First-principles data

* MgHfSe3 (space group P-31m): r²SCAN V/N 23.8 Å^3/atom